1. hafnium titanium niobium carbide (Hf$_{2}$Ti$_{3}$Nb$_{3}$C$_{4}$) in P3m1, neutral hafnium-on-niobium antisite defect (HfNb) (site 1 of 3), vs. pure elements, 48 atoms/cell: HSE06 hybrid DFT (remark: doubtful: it includes the strain energy of another functional's geometry) formation energy -0.2 eV
2. potassium titanium ruthenium oxide (K$_{2}$TiRuO$_{6}$) in Fm$\bar{3}$m, neutral vacancy on the titanium sublattice (VTi), vs. pure elements, 40 atoms/cell: HSE06 hybrid DFT (remark: doubtful: it includes the strain energy of another functional's geometry) formation energy 10.0 eV
3. NiAuTe4 in P2/m, neutral H interstitial, 24-atom cell, from the pure elements: r²SCAN+rVV10 formation energy 0.6 eV
4. tantalum vanadium telluride (TaV$_{3}$Te$_{8}$) in P$\bar{6}$m2, neutral vacancy on the tellurium sublattice (v$_{Te}$) (site 2 of 4), vs. pure elements, 36 atoms/cell: rVV10 formation energy 1.3 eV
5. W2CrSe4Te2 in P3m1, neutral Cr vacancy, 36-atom cell, from the pure elements: optB88-vdW (remark: doubtful: it includes the strain energy of another functional's geometry) formation energy 1.1 eV
6. indium gallium nitride (In$_{2}$GaN$_{3}$) in P31m, neutral indium-on-gallium antisite defect (InGa), vs. pure elements, 36 atoms/cell: r2SCAN meta-GGA formation energy 1.0 eV
7. intermetallic MgAg$_{14}$Al in Amm2, neutral vacancy on the silver sublattice (VAg) (site 4 of 7), vs. pure elements, 32 atoms/cell: r2SCAN meta-GGA (remark: doubtful: it includes the strain energy of another functional's geometry) formation energy 0.6 eV
8. Pb2HfRuO6 in I4/m, neutral Pb vacancy, 30-atom cell, from the pure elements: r2SCAN meta-GGA formation energy 1.5 eV